Calculated properties

1. threefold vacancy beside Sc in HfO2 at Δμ(O) = −2.8 eV: HSE06 (remark: Fermi level 2 eV below the conduction edge) defect formation energy 2.45 eV